Task: estimate the ωB97M-V//r²SCAN+rVV10 result for GaCl3 adsorbed on hydroxylated anatase TiO2(001), with 4.7 terminal OH per nm² (coverage 0.78 per nm², intact) (remark: not checked against measurements; the real surface's reconstruction is left out; counts from the monomer, though the vapour can be largely dimers).
Answer: adsorption energy (negative if bound) -1.72 eV

Task: estimate the DFT-r2SCAN result for Si_Ga with added H near the a-Al2O3/a-InGa3Zn2O8 interface (distance from interface 1 into the amorphous InGa3Zn2O8: 2.0 Å) (remark: one site in one model; the passivant doesn't stay bonded at the defect; its depth differs with its charge; not checked against measurements).
Answer: binding energy (positive if bound) relative to interstitial H 5.5 Å into the amorphous InGa3Zn2O8 (Fermi level at the VBM of amorphous InGa3Zn2O8) -0.28 eV, binding energy (positive if bound) relative to interstitial H 5.5 Å into the amorphous InGa3Zn2O8 (Fermi level at mid-gap of amorphous InGa3Zn2O8) -0.28 eV and binding energy (positive if bound) relative to interstitial H 5.5 Å into the amorphous InGa3Zn2O8 (Fermi level at the CBM of amorphous InGa3Zn2O8) -0.28 eV

Task: estimate the ωB97M-V//r²SCAN+rVV10 with a CCSD(T) cluster correction result for the etch step (*O)3Si(OH) + H2O(g) → (*O)2Si(OH)2 + *OH (H2O breaking the Si-O back bond) on α-cristobalite SiO2(101) with 4.9 ≡Si-OH per nm² (one OH per surface Si bearing it) (1.63 nm² slab cell) (remark: not checked against measurements).
Answer: adsorption energy before reaction (negative if bound) -0.66 eV and reaction energy (from the separated reactants to the product) 0.40 eV

Q: What does r²SCAN with HSE06 band edges give for the P_i defect in ordered Hf0.5Zr0.5O2 (P21, monoclinic) (ordered alloy) (remark: a lower state may be missing)?
A: The zero phonon line (hole capture at charge -1) is 3.25 eV, the relaxation energy (hole capture at charge -1) is 1.45 eV and the emission width at 300 K (hole capture at charge -1) is 0.71 eV.

Q: What does RPBE//r²SCAN+rVV10 give for the reaction Al* + 3 F* + H2O(g) → Al vacancy + AlF2(OH)(g) + HF(g) at a top Al atom (originally bonded to 3 O and 3 F) on fluorine-passivated α-Al2O3(0001) with 15.3 fluorine atoms per nm² (1.37 nm² slab cell) (remark: r2SCAN+rVV10 missed its lab check on which materials etch)?
A: The overall reaction energy per atom removed is 2.91 eV.

Task: estimate the r²SCAN with half a core hole result for an O atom (neighbours Zn at 1.94 Å (which has 3 O), Zn at 1.97 Å (4 O), Zn at 1.99 Å (4 O), Zn at 2.00 Å (4 O); 3.18 Å from the defect) at an O vacancy (charge 0; the missing O was bonded to 1 In, 1 Ga and 2 Zn; nearest metals Ga at 1.8 Å, Zn at 1.9 Å, Zn at 2.4 Å, In at 2.5 Å and In at 3.4 Å) in non-crystalline In–Ga–Zn oxide with [In]:[Ga]:[Zn] = 3:1:2 (broadening of 1 eV, energy axis shifted so the ZnO peak matches experiment) (remark: such values missed their lab check; a learned potential made the glass).
Answer: onset of the O K-edge absorption (where the cross-section reaches 0.25 Mb) 531.64 eV, centroid of the O K-edge absorption (over 528 to 548 eV) 538.71 eV, peak energy of the O K-edge absorption (1st of 2 peaks) 536.8 eV and peak energy of the O K-edge absorption (2nd of 2 peaks) 541.2 eV

Q: What does HISS give for an intact O2 molecule in the interstitial space of amorphous In–Ga–Zn oxide (In/Ga/Zn = 1/3/2) (remark: a learned potential made the glass; not checked against measurements, and a related check on crystals missed)?
A: The standard deviation over sites beside voids of the transition level (0/-2) is 0.25 eV, the standard deviation over sites beside voids of the transition level (0/-1) is 0.38 eV and the standard deviation over sites beside voids of the transition level (-1/-2) is 0.38 eV.

Q: What does DFT-PBEsol give for rutile TiO2–SnO2 with (001) superlattice ordering (alternating 1 and 3 cation planes, zero stress) (remark: not checked against measurements)?
A: The energy relative to 0.25 rutile TiO2 + 0.75 rutile SnO2 is 70.6 meV per formula unit.

Task: estimate the DFT-r2SCAN result for an O atom (bonded to 2 In, 1 Ga and 1 Zn; 2.81 Å from the defect) at interstitial H (charge +1; as a hydroxyl; nearest metals Ga at 2.5 Å, In at 2.7 Å, In at 2.8 Å, Ga at 3.1 Å and In at 3.1 Å) in non-crystalline InGaZnO4 (remark: such values missed their lab check; a learned potential made the glass).
Answer: quadrupole coupling C_Q of ¹⁷O 2.26 MHz and field-gradient asymmetry η 0.58

Task: estimate the optB88-vdW//rev-vdW-DF2 result for CH3CCH(ads) → CH3CC(ads) + H(ads) on IrAl(110) with mixed Al/Ir termination (remark: the same calculation in rev-vdW-DF2 missed its lab check).
Answer: activation barrier from the adsorbed reactant 1.58 eV and energy of the transition state relative to the gas-phase reactant -0.97 eV

Task: estimate the harmonic transition-state theory on rev-vdW-DF2 result for the loss of one F atom from adsorbed IrF6 to the Ir(111) surface, leaving IrF5* and F*, at a CH3 precoverage of 5.8 per nm² (slab cell with a surface area of 1.03 nm²) (remark: this method missed its lab check on clean surfaces' barriers; the saddle has no imaginary mode on a rigid slab; may be too fast, as any rise to the separated fragments isn't counted).
Answer: log10 of the forward rate constant in s⁻¹ (200 °C) 8.9, log10 of the forward rate constant in s⁻¹ (300 °C) 9.4, log10 of the forward rate constant in s⁻¹ (400 °C) 9.9 and log10 of the reaction probability per collision from the gas (300 °C, if the layer doesn't block it) 0.0

Task: estimate the ωB97M-V//PBE0-D3(BJ) result for the gas-phase reaction MoBr4 + SiH4 → MoHBr3 + SiH3Br (remark: not checked against measurements; oxidative addition wasn't searched).
Answer: activation enthalpy at 298 K (one step, from separated reactants) 94.3 kJ/mol, Gibbs energy of activation at 298 K and 1 bar (one step, from separated reactants) 133 kJ/mol, Gibbs energy of activation at 500 K and 1 bar (one step, from separated reactants) 160 kJ/mol and Gibbs energy of activation at 700 K and 1 bar (one step, from separated reactants) 186 kJ/mol

Q: What does DD-r²SCAN give for Cl on C's site next to interstitial O in 4H-SiC (P63mc) (in its lowest form at each charge) (remark: not checked against measurements)?
A: The transition level above valence band (+1/0) is 2.73 eV, the pressure coefficient of the transition level's height above the valence band (+1/0) is 2 meV/GPa and the pressure coefficient of the transition level's depth below the conduction band (+1/0) is 1 meV/GPa.

Q: What does DFT-HSE06 give for wurtzite GaN with Sc on 41.7% of the cation sites (stress-free, one quasi-random Ga28Sc20N48 cell, single domain) (remark: not checked against measurements)?
A: The elastic constant C11 is 280 GPa, the elastic constant C12 is 139 GPa, the elastic constant C13 is 126 GPa, the elastic constant C33 is 209 GPa and the elastic constant C44 is 80 GPa.

Task: estimate the RPBE//rev-vdW-DF2 result for the reaction Rh(acac)2* + H* → Rh(acac)* + Hacac* on Si-terminated MnP-type RhSi(011) (axes b < a < c) (Hacac: acetylacetone (enol), acac: acetylacetonate).
Answer: activation barrier from the separately adsorbed reactants 1.48 eV

Task: estimate the ωB97M-V/SMD//B3LYP-D4 with 12 explicit outer waters result for the ligand substitution [Y(H2O)8]³⁺ + SO4²⁻ → [Y(SO4)(H2O)7]⁺ + H2O in water (ligand, in any protonation state: sulfate) (remark: this method missed its lab check; the method's mean absolute error on like measurements is 1.8 log units).
Answer: log10 of the binding constant at 25 °C 5.3 and standard Gibbs energy of reaction at 25 °C -30.1 kJ/mol

Task: estimate the RPBE//r²SCAN+rVV10 result for the reaction Ni(OH)* + Cl* + H2O(g) → Ni(OH)2* + HCl(g) at a top Ni atom (originally bonded to 5 Cl) on NiCl2(10-14) (1.44 nm² slab cell) (remark: not checked against measurements).
Answer: reaction energy of the ligand's uptake 0.38 eV

Q: What does r²SCAN on r²SCAN+rVV10 geometries give for reacted trisilylamine (rearranged) on clean (100) surface of TiN (adsorbed at an areal density of 0.86/nm²) (remark: other products may be lower)?
A: The work function with the adsorbate is 3.43 eV.

Task: estimate the transition-state theory on r²SCAN+rVV10 result for (cyclopentadienyl)tris(dimethylamido)hafnium adsorbed on a full inhibitor layer of butanoic acid (bound by nPrCOOH + NH2* → C4H7O2* + NH3; 4.3 per nm²), less one molecule per cell, on non-crystalline Si3N4 with 4.3 surface NH2 and 4.3 surface NH per square nanometer (in-plane cell area 1.16 nm²) (remark: not checked against measurements; one patch of a glass that a learned potential made; the slab has a lower form; with estimated vibrations).
Answer: Arrhenius activation energy of molecular desorption (250 °C) 0.77 eV, log10 of the prefactor of molecular desorption in s⁻¹ (250 °C) 19.1, log10 of the rate constant of molecular desorption in s⁻¹ (250 °C) 11.7 and log10 of the rate constant of molecular desorption in s⁻¹ (350 °C) 12.9

Task: estimate the a collision-limit estimate on ωB97M-V//PBE0-D3(BJ) result for the gas-phase reaction TiF3(OH) → TiF2(OH) + F (remark: not checked against measurements).
Answer: log10 of an upper bound on the high-pressure rate constant in s⁻¹ (200 °C) -42.6, log10 of an upper bound on the high-pressure rate constant in s⁻¹ (300 °C) -32.2 and log10 of an upper bound on the high-pressure rate constant in s⁻¹ (400 °C) -24.8

Q: What does PBE0-D3(BJ)//ωB97X-D3(BJ) give for ZnCl2 + SiH4 → Zn(SiH3)Cl + HCl (silylation, gas phase) (remark: not checked against measurements)?
A: The reaction enthalpy at 298 K is 76.3 kJ/mol.

Q: What does rev-vdW-DF2 give for a 6-atom Fe cluster on graphene (lowest form found, unreacted with the surface) (remark: the same calculation in r2SCAN+rVV10 missed its lab check)?
A: The binding energy per atom against isolated adatoms (positive if bound) is 1.96 eV, the energy to detach one atom as an isolated adatom is 2.85 eV, the energy per atom relative to the bulk metal is 2.21 eV, the binding energy per atom against free atoms (positive if bound) is 2.82 eV, the energy to split into adsorbed clusters of 4 and 2 atoms is 3.44 eV and the energy to split into adsorbed clusters of 3 and 3 atoms is 3.55 eV.

Q: What does DFT-HSE06 give for Cl on S's site beside a vacancy of S across the layer in free-standing monolayer 2H-MoS2 (remark: such sites, shapes and spins missed their lab check)?
A: The net spin moment (charge -1) is 2 μB, the distance from the Cl atom to its nearest neighbour, Mo (charge -1) is 2.42 Å and the Bader charge of the Cl atom (charge -1) is -0.57 e.

Task: estimate the r²SCAN+rVV10//rev-vdW-DF2 result for AlHCl2 adsorbed on W(110) (remark: the same calculation in rev-vdW-DF2 missed its lab check on binding energies).
Answer: harmonic free energy of adsorption at 10 Pa (200 °C) -2.09 eV, harmonic free energy of adsorption at 10 Pa (300 °C) -1.83 eV and harmonic free energy of adsorption at 10 Pa (400 °C) -1.58 eV

Task: estimate the PBEsol ΔSCF on r²SCAN+rVV10 geometries result for an O atom (bonded to C, and to Mo of the surface) of intact adsorbed RuCpEt(CO)2 on Mo(110)-(2×1)-O (θ = 1/2, 3-fold hollow sites) (adsorbed at an areal density of 0.89/nm²) (remark: its lab check passed, but had no case like this).
Answer: core-level O 1s binding energy (from the Fermi level, calibrated to one measured line) 531.56 eV

Task: estimate the PBEsol + Kubo-Greenwood result for H randomly substituted for C in tantalum(IV) carbide (Fm-3m, cubic) (mean over directions with stationary atoms, defect-to-lattice-site ratio 12.0:100, or 24% of the carbon positions) (remark: not checked against measurements).
Answer: residual resistivity 137 μΩ cm and residual resistivity per defect concentration 11 μΩ cm per % of sites

Q: What does HSE06 ΔSCF on r²SCAN geometries give for an O atom (of a hydroxyl; neighbours Ga at 1.94 Å (which has 4 O), Zn at 2.05 Å (4 O), Zn at 2.21 Å (5 O); H at 0.998 Å; 1.0 Å from the defect) at interstitial H (charge +1; as a hydroxyl; nearest metals Ga at 2.4 Å, Zn at 2.5 Å, Zn at 2.6 Å, Zn at 2.8 Å and Ga at 2.9 Å) in amorphous In-Ga-Zn oxide (In:Ga:Zn = 1:1:2) (remark: a learned potential made the glass; without the cell's charged background, about 0.2 eV higher per unit of positive charge)?
A: The core-level O 1s binding-energy shift (relative to its element's mean in the defect-free film) is 1.84 eV.

Task: estimate the DFT-r2SCAN result for Ni diffusing by the vacancy mechanism in titanium diboride (P6/mmm, hexagonal) (on the Ti sublattice, in a pair with one Ti vacancy) (remark: this method missed its lab check; may not be converged with the cell's size; an upper bound).
Answer: activation energy of diffusion at a fixed vacancy concentration 4.67 eV

Task: estimate the r²SCAN+rVV10 result for Pca2₁ HfO2 with 6.25% La on cation sites, compensated by vacancies on 1.56% of O sites (single-domain (111) epitaxial film at -3% in-plane biaxial strain, single Hf30La2O63 SQS, 1 ∥ long axis, 3 ∥ polarization defined relative to the fluorite phase) (remark: not checked against measurements).
Answer: piezoelectric constant d33,f of a clamped film (along its normal) -6.91 pm/V

Q: What does optB88-vdW//rev-vdW-DF2 give for scission of SiH3N(CH3)2* into SiH2N(CH3)2* and H* on the (011) face of PtSi terminated by Si (axes b < a < c) (remark: not checked against measurements)?
A: The reaction energy (each species adsorbed separately) is -1.00 eV.

Q: What does ωB97M-V//ωB97X-D3(BJ) give for the gas-phase ion-pair formation e⁻ + GeH3(SMe) → GeH3⁺ + SMe⁻ + e⁻ (remark: not checked against measurements)?
A: The thermochemical threshold energy at 0 K is 9.22 eV.

Q: What does DFT-HSE06 give for the Re_Mg defect in periclase (magnesium monoxide)?
A: The emission width at 300 K (hole capture at charge +1) is 0.75 eV.